{"compound": "ferroelectric Pca2_1 Hf₀.₅Zr₀.₅O₂(001) film sandwiched between Ti-terminated TiC(111) electrodes under short-circuit conditions", "system": "8 cation planes thick, ordered alloy, rock-salt TiC strained to fit the film, abrupt single-domain model, polarization counted from cubic fluorite, polarized from bottom to top, with one O moved from the film's outermost layer into the electrode at the bottom interface, one per 79 Å², neutral cell, planes counted from the interface that the polarization points away from", "method": "r2SCAN+rVV10", "remark": "not checked against measurements; an electrode reconstructed; the defect may be spread over several sites; the film became distorted at an interface", "local density of states at the Fermi energy in cation plane 7 [per eV per cation]": 0.064, "local density of states at the Fermi energy in cation plane 8 [per eV per cation]": 0.33}